According to DD-RSH-CAM, the Ruᵢ defect in cubic Al1 As4 In3 [P4̄3m] (an ordered alloy) has a shortest Ru–Al separation, defect charge +2 of 2.58 angstrom, a shortest Ru–Al separation, defect charge +1 of 2.52 angstrom and a shortest Ru–Al separation, defect charge 0 of 2.45 angstrom.

According to HSE06, the Oᵢ defect in monoclinic IGZO [P2/m] (Ga and Zn ordered in rows, charge +1, spin 1/2, about Cs symmetry, nucleus: O with 1 Zn at 2.00 Å and 3 In at 2.15 to 2.18 Å, 3.8 Å from the atom with the most spin, mean of 2 alike) (remark: the state is in doubt) has an isotropic part of the ¹⁷O hyperfine tensor of -5.04 MHz, a ¹⁷O anisotropic HFCC A_aniso (A∥ = A_iso + 2A_aniso) of -4.64 MHz, a nuclear quadrupole coupling constant of ¹⁷O of 0.92 MHz, a nuclear quadrupole coupling asymmetry η of 0.63, a ∫(ρ↑ − ρ↓) dV over the atom's Voronoi cell of 0.026 electrons and a local s-channel spin population (PAW-sphere projection) of 0.001 electrons.

According to BEEF-vdW on rescaled rev-vdW-DF2 geometries, Ru(101̄1) with one Ru atom 4.4 Å below the surface replaced by Mo (remark: the same calculation in rev-vdW-DF2 missed its lab check on pure metals) has a Mo_Ru defect formation energy with chemical potentials from solid Mo and solid Ru of -0.28 eV.

According to HSE06, an N dangling bond (backed by three Ga) near the interface of SiO2 on GaN(1-100) (0.9 Å into the GaN from interface 2) (remark: one site in one model; shallow levels aren't counted) has a stable charge state at the VBM of GaN of 0.00 e and a stable defect charge state at EF = EC of GaN of -1 e.

According to r²SCAN+rVV10, Sc-doped layered hexagonal GaN (16.7% of cation sites, layers held flat) (stress-free, one quasi-random Ga40Sc8N48 cell) (remark: not checked against measurements) has an energy relative to the wurtzite phase of 335.9 meV per formula unit.

According to PBEsol + Boltzmann transport with a constant mean free path, tetragonal Al3 Ru2 [I4/mmm] (r2SCAN structure) (remark: the same calculation in r2SCAN missed its lab check; so anisotropic that a polycrystal's value can lie far from the mean) has a single-band carrier concentration at 295 K from the absolute value of the mean RH of 1.93 ×10²² cm⁻³ and a Hall mobility per nm of mean free path at 295 K of 1.93 cm²/(V s).

At the a collision-limit estimate on CCSD(T)//PBE0-D3(BJ) level, the gas-phase reaction Zr(tBu)(NMe2)3 → Zr(NMe2)3 + tBu (remark: not checked against measurements) shows a log10 of an upper bound on the high-pressure rate constant in s⁻¹ at 200 °C of -8.9, a log10 of an upper bound on the high-pressure rate constant in s⁻¹ at 300 °C of -3.8 and a log10 of an upper bound on the high-pressure rate constant in s⁻¹ at 400 °C of -0.2.

At the HSE06 ΔSCF on r²SCAN+rVV10 geometries level, a C atom (bonded to 3 H and C; one of 2 alike) of intact adsorbed ZnEt2 on clean (0001) face of Al₂O₃ in the alpha phase (coverage 0.73 per nm²) (remark: its lab check passed, but had no case like this; at best metastable, as a reacted form is lower) shows a C 1s core-level binding energy (CLBE, from the surface's pre-adsorption vacuum level, aligned to one measured peak) of 290.19 eV.

According to PBEsol, cubic ruthenium aluminide [Pm3̄m] (in compression along [110], other stresses relaxed) has a compressive true stress σ_true at 0.8% compressive strain of 2.44 GPa, a compressive true stress σ_true at 2% compressive strain of 6.23 GPa, a compressive true stress σ_true at 4% compressive strain of 12.8 GPa, a compressive true stress σ_true at 6% compressive strain of 19.7 GPa, a compressive true stress σ_true at 8% compressive strain of 26.2 GPa and a compressive true stress σ_true at 10% compressive strain of 31.5 GPa.

At the r²SCAN+rVV10 level, the reaction Si* + Htfac(g) → Si(tfac)* + H* (on O) (tfac = trifluoroacetylacetonate) at a top Si atom (originally bonded to 4 O) on amorphous SiO₂ with a free OH coverage of 1.4 per nm² (1.45 nm² cell) (remark: not checked against measurements; one patch of a glass that a learned potential made; the site is in a strained three-membered ring; the surface is metastable, as it has a lower form) shows a ligand uptake energy (negative = exothermic) of -1.51 eV.

At the r²SCAN+rVV10 level, the reaction Si-H + H2S → Si-SH + H2 of one molecule with one Si-H bond in amorphous SiCN:H dielectric whose H atomic fraction is 39% (represented by Si₃₆N₂₂C₂₈H₅₄) (at one 1.5 Å bond picked as typical, with the attacked Si bonded to 1 H, 1 N and 2 C, and the leaving H to 1 Si) (remark: this method missed its lab check on reaction energies; the glass is a bond-switching model) shows a reaction energy E_rxn (w.r.t. the isolated molecule and bare glass, by-product outgassed, negative if downhill) of -0.62 eV.

According to r²SCAN + transition-state theory with a kT/h prefactor, Ge_2O≡Ge dangling bond near the Ge(001)/GeO₂ interface (0.9 Å into the Ge from interface 1, total charge 0, reaction: Ge-H → bare Ge + H on a nearby anion) (remark: one path at one site in one model; not checked against measurements) has a decadic logarithm of the forward rate constant in 1/s, corrected for zero-point energy, at 125 °C of 3.8 and a decadic logarithm of the forward rate constant in 1/s, corrected for zero-point energy, at 400 °C of 7.8.